Simulation summary

crystal  symmetry  case  expt.  method  remark  result
Si$_{4}$O$_{5}$N$_{2}$ in the amorphous state  -  reaction Si-O + H2O → Si-OH + H-O of one molecule with one Si-O bond, single typical site: bond length 1.61 Å, Si under attack with 3 O and 1 N neighbors, departing O with 2 Si neighbors and a bond angle of 149°  -  transition-state theory on r²SCAN+rVV10  not checked against measurements; a learned potential made the glass; no tunnelling or back reaction  log10 of the attempt frequency in s⁻¹ at 900 °C, including the zero-point energy factor 12.0
an adlayer of cod on Ru(0001)  -  1.59 nm² cell, cod: 1,5-cyclooctadiene  -  RPBE//rev-vdW-DF2  not checked against measurements; lies above a mixture of thinner and denser layers in rev-vdW-DF2  integral adsorption energy per adsorbate at 2.5 nm⁻² (negative if bound) 0.32 eV
bare RuAl(110) surface  -  surface Ru atom (bonded to 6 Al and 4 Ru, and to Cl and Hf of the adsorbate; 0.2 Å above the adsorbate-free surface's top heavy atom) beside reacted HfCl4 (split into Cl3Hf (on Al and Ru) and Cl (on Al and Ru)), surface concentration Γ = 1.00 nm⁻²  -  PBEsol ΔSCF on r²SCAN+rVV10 geometries  its lab check passed, but had no case like this; its calibration, in a metal, may not carry over; other products may be lower  binding energy of the Ru 3d5/2 photoemission line (zero at the Fermi level, calibrated using one measured line) 278.83 eV
gaseous TiOBr  -  name: bromooxotitanium  -  ωB97M-V//ωB97X-D3(BJ)  -  energy of the relaxed cation relative to the cation at the neutral geometry -0.63 eV; ΔE for anion relaxation from the neutral equilibrium structure -0.12 eV
an isolated pair of neutral Rb and Os atoms  -  lowest electronic state found, spin-unrestricted  -  scalar-relativistic r²SCAN  -  excess of α over β electrons at an interatomic distance of 0.35 Å 3; excess of α over β electrons at an interatomic distance of 0.4 Å 1; excess of α over β electrons at an interatomic distance of 0.45 Å 1; excess of α over β electrons at an interatomic distance of 0.5 Å 1; excess of α over β electrons at an interatomic distance of 0.6 Å 1; excess of α over β electrons at an interatomic distance of 0.7 Å 1
m-zirconia  -  interstitial H atom neighboring an O vacancy (H$_{\mathrm{i}}$–V$_{\mathrm{O}}$), charge -1, at a 4-fold site of O, C1 symmetry, local vibrational mode: the 2nd highest of 2  -  r2SCAN  the structure may be metastable in r2SCAN  harmonic vibrational wavenumber 1078 cm-1; harmonic vibrational frequency (72-site supercell, single k-point) 1070 cm-1; harmonic vibrational frequency with ¹⁸O substituted for ¹⁶O at an O site 2.32 Å from the defect H atom 1077 cm-1
zinc-blende boron nitride  -  Sb dopant on a B site (Sb$_{\mathrm{B}}$), defects of charge +2 at 1 × 10²⁰ cm⁻³, no scattering by free electrons or holes  -  PBEsol (partly with r²SCAN force constants) + T-matrix and Boltzmann transport  the same calculation in r2SCAN missed its lab check on dopants that give free carriers; the defect's scattering is probably a little low; from a small supercell, whose images affect the defect strongly  lattice thermal conductivity (T = 300 K, boundary mean free path Λ$_{b}$ = 20 nm) 57.4 W m-1 K-1; lattice thermal conductivity (T = 300 K, boundary mean free path Λ$_{b}$ = 100 nm) 138 W m-1 K-1; lattice thermal conductivity (T = 300 K, boundary mean free path Λ$_{b}$ = 1000 nm) 225 W m-1 K-1
unimolecular dissociation pathway B(SH)$_{3}$⁻ → SH⁻ + B(SH)$_{2}$ in vacuum  -  -  -  ωB97M-V//ωB97X-D3(BJ)  not checked against measurements; the ion is at best metastable  0 K dissociation energy 1.92 eV
Ga in place of one Si atom 1.5 Å below the Si-terminated CoSi2(111) surface  -  -  -  r²SCAN+rVV10 on rescaled rev-vdW-DF2 geometries  the same calculation in rev-vdW-DF2 missed its lab check on pure metals; the thin clean slab is slightly more stable with its upper planes slid  substitution energy of Ga for Si (Ga referenced to gas-phase GaH$_{3}$ minus 3/2 H$_{2}$, Si to solid Si) -0.75 eV; seg. energy (ref. like site at depth 6.1 Å, negative favors this site) 0.07 eV
gas-phase dissociative ionization e⁻ + PCl2(NEt2) → PCl2⁺ + NEt2 + 2 e⁻  -  -  -  r²SCAN-D4//ωB97X-D3(BJ)  not checked against measurements  E$_{th}$ (thermochemical, 0 K) 11.45 eV
In-Ga-Zn oxide (amorphous, 5:1:6 metal atomic ratio)  -  O atom (bonded to 2 In and 2 Zn; 3.79 Å from the defect) at interstitial H (charge -1; as a hydroxyl; nearest metals Zn at 2.4 Å, Zn at 2.5 Å, In at 2.7 Å, Zn at 2.9 Å and Zn at 3.3 Å)  -  r2SCAN  such values missed their lab check; a learned potential made the glass; it may ionize in a larger cell; metals trap two of the electrons, and in HSE06 such forms are almost never as stable as charge +1  ¹⁷O quadrupolar coupling constant C_Q -1.49 MHz; η (EFG) 0.60
bare TiN(100) surface  -  surface Ti atom (bonded to H and 5 N; 0.1 Å below the adsorbate-free surface's top heavy atom; one of 2 alike) beside intact adsorbed SiH3(NiPr2), surface concentration Γ = 0.86 nm⁻²  -  PBEsol ΔSCF on r²SCAN+rVV10 geometries  its lab check passed, but had no case like this; its calibration, in a metal, may not carry over  binding energy of the Ti 2p3/2 photoemission line (zero at the Fermi level, calibrated using one measured line) 454.78 eV
amorphous InGaZnO$_{4}$ with a low mass density of 4.75 g cm⁻³  -  O atom (bonded to 2 In, 1 Ga and 1 Zn; 2.55 Å from the defect) at an O vacancy (charge +2; the missing O was bonded to 1 In, 1 Ga and 1 Zn; nearest metals Zn at 2.0 Å, In at 2.3 Å, Ga at 2.9 Å, Zn at 3.2 Å and Ga at 3.3 Å)  -  LAK on r²SCAN geometries  such values missed their lab check; a learned potential made the glass  ¹⁷O quadrupolar coupling constant C_Q -3.41 MHz
anatase titanium dioxide  #141  Pt dopant on a Ti site (Pt$_{\mathrm{Ti}}$)  -  HSE06  -  shortest Pt–O bond length, q = +4 1.90 Å; Δr(Pt) from the lattice site, q = +4 0.03 Å; shortest Pt–O bond length, q = +3 1.88 Å; Δr(Pt) from the lattice site, q = +3 0.03 Å; shortest Pt–O bond length, q = +2 1.86 Å; Δr(Pt) from the lattice site, q = +2 0.08 Å
InP(100)-(2×2), ending in P dimers with one H each  -  etch step *In + *PH + HF(g) + H2O(g) → *In-F + *PH-H + H2O(g) (HF splitting its H-F bond over In and PH, with H2O as the proton's relay), A = 1.39 nm² per surface cell  -  HSE06-D3(BJ)//r²SCAN+rVV10  not checked against measurements  ΔE$_{co}$-ads of the two molecules prior to reaction (negative means binding) -1.00 eV; ΔE$_{rxn}$ (separated reactants → separated products) -0.35 eV; reaction energy from the separated reactants to the adsorbed products, before desorption -0.81 eV; product desorption energy 0.45 eV
gas-phase reaction TiMe4 + HF → TiMe3F + CH4  -  -  -  CCSD(T)//PBE0-D3(BJ)  not checked against measurements  heat of reaction at 298 K (ΔH, negative if exothermic) -226.9 kJ/mol
gaseous AsCl2(NEtMe)  -  name: dichloro(ethylmethylamino)arsine  -  ωB97X-D3(BJ)  -  min. As-Cl distance (centre to ligand) 2.171 Å; max. central atom-ligand distance d(As-Cl) 2.205 Å; distance between the arsenic and nitrogen atoms 1.797 Å; Cl–As–Cl valence angle 97 degrees; smallest angle subtended at arsenic by its chlorine and nitrogen neighbours 99 degrees; max. bond angle Cl-As-N 101 degrees
the reaction Ir(PF3)* → Ir* + PF3* on Si-terminated IrSi(011) (axes b < a < c)  -  -  -  RPBE//rev-vdW-DF2  this method puts whole depositions too far uphill  reaction energy with each species adsorbed separately 1.01 eV
tantalum nitride  #187  Al dopant on a Ta site (Al$_{\mathrm{Ta}}$), chemical-potential range limited by precipitation of the pure elements or by vacancies forming spontaneously, without other compounds as competing phases  -  r2SCAN  not checked against measurements  Al impurity formation energy in the Ta-rich limit, referenced to bulk Al 2.70 eV; Al impurity formation energy in the N-rich limit, referenced to bulk Al 0.05 eV
gas-phase dissociative electron attachment e⁻ + TiEtCl → TiCl⁻ + C2H5  -  -  -  ωB97M-V//ωB97X-D3(BJ)  not checked against measurements  E$_{th}$ (thermochemical, 0 K) 1.38 eV
tetragonal (P42/nmc) HfO2 with Gd on 6.25% of the cation sites and compensating vacancies on 1.56% of the O sites  -  stress-free, one quasi-random Hf30Gd2O63 cell  -  r²SCAN+rVV10  not checked against measurements  smallest pseudocubic lattice constant 5.070 Å; b$_{pc}$ (a$_{pc}$ ≤ b$_{pc}$ ≤ c$_{pc}$) 5.081 Å; longest pseudocubic axis 5.157 Å
bare (001) surface of monoclinic HfO$_{2}$  -  C atom (in C5H7O2; bonded to 3 H and C; one of 2 alike) of reacted acetylacetone (enol) (split into C5H7O2 (on Hf) and H (on O)), surface concentration Γ = 0.95 nm⁻²  -  HSE06 ΔSCF on r²SCAN+rVV10 geometries  not checked against measurements; the surface is metastable, as it has a lower form; other products may be lower  C 1s core-level shift with respect to C bound to 3 H and one C in gas-phase acetylacetone, 1.50 Å from its non-hydrogen neighbour 0.07 eV
surface reaction CH$_{3}$N(CH$_{2}$)CH$_{2}$(ads) + O(ads) → CH$_{3}$N(CH)CH$_{2}$(ads) + OH(ads) on Mo(110)  -  -  -  harmonic transition-state theory on rev-vdW-DF2  this method missed its lab check on barriers  log10 of the forward rate constant in site⁻¹ s⁻¹ at 200 °C and unit coverages 0.0; log10 of the forward rate constant in site⁻¹ s⁻¹ at 300 °C and unit coverages 2.2; log10 of the forward rate constant in site⁻¹ s⁻¹ at 400 °C and unit coverages 3.8; log10 k$_{b}$ (s⁻¹ per site, unit coverages) at 300 °C 8.4
β-silicon nitride  -  N vacancy neighboring a C dopant on a N site (V$_{\mathrm{N}}$–C$_{\mathrm{N}}$), charge +1, spin 1/2, on the N site with 3 Si at a mean 1.74 Å and the N site with 3 Si at a mean 1.74 Å, about C1 symmetry, nucleus: Si with 3 N at 1.73 to 1.75 Å and 1 C at 1.82 Å, 1.82 Å from the atom with the most spin  -  DD-PBE0 on HSE06 geometries  this charge is never the stable one  atomic spin population (Voronoi partitioning) 0.017 electrons
hcp Ru(0001) / Ta-terminated CuAl2-type Ta2Si(110) junction  -  from bottom to top, interface supercell of 13:4 surface cells, strain no more than 1.8%, close-packed rows 15° off those of the crystal before  -  r2SCAN  an idealized interface; a lower structure may exist  interplanar distance across the Ru/Ta$_{2}$Si interface (Ru lower, Ta$_{2}$Si upper) 0.74 Å; minimum Ru–Si distance across the lower Ru/upper Ta$_{2}$Si interface 2.33 Å; minimum Ru–Ta distance across the lower Ru/upper Ta$_{2}$Si interface 2.76 Å
c-silicon  -  Te substitutional (Te$_{\mathrm{Si}}$)  Si (Fd-3m): defect level above the valence band = 0.73 eV (for Te, double donor, Te+/Te2+ (A-center), optical threshold, approximate, photo-ESR), defect level below the conduction band = 0.202 eV (single crystal, for Te, double donor, shallow B-center (Te0), thermal activation energy, Hall effect), defect level below the conduction band = 198.8 meV (for Te, neutral substitutional donor, ground state 1s(A1))  r²SCAN with HSE06 band edges  -  (2+/+) CTL above the VBM 0.64 eV; (2+/+) CTL below the CBM 0.50 eV; (+/0) CTL above the VBM 0.94 eV; (+/0) CTL below the CBM 0.20 eV
reaction Cu(hfac)2* → Cu(CF3C(O)CC(CF3)O)(hfac)* + H* on Al-terminated θ-CuAl2(001) precovered with 15.9 Al per nm²  -  1.83 nm² cell, hfac: hexafluoroacetylacetonate  -  r²SCAN+rVV10//rev-vdW-DF2  the same calculation in rev-vdW-DF2 missed its lab check on clean surfaces' barriers; it may split as it lands; only an estimate, as no saddle converged  forward barrier E$_{a}$,fwd, referenced to the adsorbed reactant 2.42 eV
In-Ga-Zn oxide (amorphous, 1:4:1 metal atomic ratio)  -  Ga atom (neighbours O at 1.81, 1.84 and 1.95 Å; nearest metal Zn at 2.95 Å; 1.67 Å from the defect) with the most spin in its sphere at an O vacancy (charge +1; the missing O was bonded to 1 In, 2 Ga and 1 Zn; nearest metals Ga at 1.7 Å, Zn at 2.0 Å, Ga at 2.3 Å, In at 2.4 Å and Ga at 3.5 Å)  -  LAK on r²SCAN geometries  not checked against measurements; a learned potential made the glass; the isotropic part lacks core polarization; this form is never the stable one in HSE06  A$_{iso}$(⁶⁹Ga) 1772 MHz; ⁶⁹Ga hyperfine tensor eigenvalue closest to zero 1696 MHz; ⁶⁹Ga hyperfine tensor eigenvalue of second-largest magnitude 1697 MHz; ⁶⁹Ga hyperfine tensor eigenvalue of greatest magnitude 1923 MHz
wz-GaN with Ge and compensating vacancies on 12.5% and 4.17% of the cation lattice sites, respectively  -  0 GPa, Ga$_{40}$Ge$_{6}$N$_{48}$ quasirandom supercell, single configuration  -  r²SCAN+rVV10  -  cell volume normalized per cation site 22.49 Å³; unit-cell c/a ratio 1.626; mean wurtzite u value 0.3772
an isolated pair of neutral Ca and Ge atoms  -  lowest electronic state found, head-on collision, by centre-of-mass energy  -  scalar-relativistic CCSD(T)  not checked against measurements  distance of closest approach at 1 eV 2.155 Å; distance of closest approach at 3 eV 1.966 Å; distance of closest approach at 10 eV 1.607 Å; distance of closest approach at 30 eV 1.314 Å; distance of closest approach at 100 eV 1.018 Å; distance of closest approach at 300 eV 0.752 Å
Cu self-diffusion along the coincidence interface of Cu(111) with C-terminated 3C-SiC(-1-1-1)  -  commensurate 13:9 interface supercell, rotated 13.9°, SiC strained -1.4%/-1.4%  -  RPBE  the same calculation in r2SCAN missed its lab check; an idealized interface  vacancy migration barrier along [$\bar{1}$01] (Cu vacancy) 0.52 eV; vacancy migration barrier along [1$\bar{2}$1] (Cu vacancy) 0.52 eV
thermal ALD of RhAl on Al/Rh-terminated RhAl(110) from Rh(acac)3, then Al(CH3)2Cl, then H2  -  doses: 10 Pa for 2 s then 100 Pa for 10 s then 100 Pa for 10 s, with 5 s purges, acac: acetylacetonate  -  a mean-field microkinetic model on RPBE//rev-vdW-DF2 (worse than guessing on published processes)  this model missed its lab check; the model has no sink for the precursor's carbon, so any that stays limits growth; no growth of RhAl; that may be false, as this functional puts deposition too far uphill  net Al atom uptake per ALD cycle at 100 °C 0.00 atoms/nm²; net Rh atom uptake per ALD cycle at 100 °C 0.00 atoms/nm²